First-principles data

Q: What does HSE06 give for MnRh2Ti [Fm-3m] (on the lattice of MnRh2Ga) (remark: without LO-TO splitting)?
A: The maximum zone-center phonon frequency (no LO-TO splitting) is 267 cm⁻¹.

Task: estimate the PBEsol result for Zr2PtSi2 [Immm, no. 71].
Answer: vL (polycrystal) 6.046 km s⁻¹, S-wave velocity of the polycrystalline material 3.470 km s⁻¹ and Debye temperature from elastic wave velocities 449.8 K

Q: What does TASK give for Ag2In2SeS3 [C2, no. 5] ((001) biaxial strain, ε∥ = +1.5%, ε⊥ = 0)?
A: The theoretical Eg (direct) is 1.458 eV.

Task: estimate the LDA result for Y2CN2O2 [P-3m1, no. 164].
Answer: average high-frequency dielectric constant 4.102, long-wavelength index of refraction (isotropic average) 2.025 and birefringence Δn (ne − no) 0.310

Task: estimate the HSE06 result for LaPt4Zn2 [I4/mmm, no. 139] (with the lattice vectors of LaNi4Zn2).
Answer: D(E) averaged from about 0.2 eV below to about 0.2 eV above EF 0.358 states/eV per atom

Task: estimate the r2SCAN+rVV10 result for GeSiCSn [P-4m2].
Answer: heat of formation 0.49 eV per atom

Q: What does SCAN+rVV10 give for Ag3Sn [I4/mmm]?
A: The theoretical Eg is 0.00 eV.
When Ag3Sn (Pmmn) is measured, the band gap is 0 eV (a metal, no gap).

Task: estimate the PBEsol result for MgY2Al [Fm-3m, no. 225].
Answer: ρ(300 K) 32.8 micro-ohm cm

Q: What does HSE06 give for AuSnSb [P3m1, no. 156] (at p = 1.5 GPa)?
A: The lowest zone-center optical phonon frequency (negative if imaginary) is 91.91 cm⁻¹.

Q: What does SevenNet-l3i5 (machine-learned potential) give for CdAl4Sb4Se [R3m, no. 160]?
A: The G_VRH is 16.13 GPa, the Hill-averaged Young's modulus is 43.13 GPa, the stiffness matrix element C11 is 67.70 GPa, the stiffness matrix element C12 is 33.82 GPa, the stiffness matrix element C13 is 30.21 GPa and the stiffness matrix element C33 is 73.83 GPa.

Q: What does vdW-DF3-opt2 give for ZrCo2P2 [P-3m1] (+3% uniaxial strain along [11-20])?
A: The average volume per atom is 14.0 Å3/atom.

Q: What does r2SCAN+rVV10 give for VTaO4 [F222, no. 22] (remark: not the ground state)?
A: The theoretical Eg is 0.00 eV.

Q: What does r2SCAN+rVV10 give for Sc2GeSb2Te7 [P-3m1]?
A: The lowest zone-center optical phonon frequency (negative if imaginary) is 14.08 cm⁻¹.

Q: What does r²SCAN give for Sr2Ru4Ge2AsP [Amm2, no. 38] (+1% biaxial strain parallel to (100))?
A: The D(E) averaged from about 0.2 eV below to about 0.2 eV above EF is 0.426 states/eV per atom, the E(ε) − E(0) is 2.178 meV per atom and the ⟨σ∥⟩ (tension positive) is 1.805 GPa.

Q: What does PBEsol give for ZrAuGe [P-6m2]?
A: The Debye temperature from elastic wave velocities is 272.1 K.

Q: What does HSE06 give for Y3Sc2GaN6 [Cmmm, no. 65]?
A: The theoretical Eg is 1.38 eV.

Q: What does HSE06 give for Rh5Cu [P4/mmm, no. 123]?
A: The lowest zone-center optical phonon frequency (negative if imaginary) is 88.64 cm⁻¹.

Task: estimate the PET-OMat-S (machine-learned potential) result for CdMoN2 [P63mc].
Answer: bulk elastic modulus 170 GPa

Q: What does TPSS give for BaCu2GaS4 [I-42m, no. 121]?
A: The D(E) averaged from about 0.2 eV below to about 0.2 eV above EF is 0.484 states/eV per atom.

Task: estimate the r2SCAN+rVV10 result for Sc5Co4Pd [P4/mmm, no. 123].
Answer: theoretical Eg 0.00 eV

Task: estimate the r2SCAN+rVV10 result for LuWN3 [Ama2] (remark: doubtful: it includes the strain energy of another functional's geometry).
Answer: heat of formation -1.20 eV per atom

Task: estimate the r2SCANh result for Zr2SiGeO8 [I-4m2, no. 119] (+2% biaxial strain parallel to (110)).
Answer: theoretical Eg 5.96 eV

Task: estimate the r2SCAN+D3(BJ) result for MgZnS2 [I-42d, no. 122].
Answer: static dielectric constant ε0 7.2

Task: estimate the r2SCAN+SOC result for Ba4SrN2S2 [C2/m, no. 12].
Answer: theoretical Eg 0.91 eV

Q: What does r2SCAN+D3(BJ)-ATM give for Sr6Te2S3Se [C2]?
A: The hole conductivity effective mass (directional harmonic mean) is 0.505 m₀ and the formation energy referenced to the C2/m phases of Sr6S5Se and Sr6Te5Se is 40.33 meV per atom.

Q: What does AM05 give for MnCo4InGa2 [Pmmm] (remark: doubtful: it includes the strain energy of another functional's geometry)?
A: The heat of formation is -0.13 eV per atom.

Task: estimate the EAM (force field) result for ZrAu6Al [P4/mmm] (remark: doubtful: it relaxed to a cell whose proportions differ from the given one's by over 8%; without LO-TO splitting).
Answer: maximum zone-center phonon frequency (no LO-TO splitting) 198 cm⁻¹

Q: What does r²SCAN give for Na2AuBr [Fm-3m, no. 225]?
A: The average volume per atom is 24.4 Å3/atom.

Task: estimate the PBEsol result for Ba2CrSbO6 [C2/m, no. 12] (with the lattice vectors of Sr2CrSbO6).
Answer: lowest zone-center optical phonon frequency (negative if imaginary) 96.94 cm⁻¹

Task: estimate the r2SCAN+rVV10 result for IrRu3 [Pm-3m, no. 221].
Answer: average volume per atom 13.6 Å3/atom

Task: estimate the PBEsol+D3(BJ) result for BaAgI2Br [C2].
Answer: theoretical Eg 2.82 eV

Q: What does r²SCAN give for Hf3VSi4 [Pmmm, no. 47]?
A: The theoretical density is 8.884 g/cm3, the average nearest-neighbour interatomic distance is 2.634 Å, the cell parameter a is 3.735 Å, the unit-cell edge length b is 4.626 Å, the c-axis lattice parameter is 7.558 Å and the average distance from the Hf site to its 12 nearest neighbors is 2.883 Å.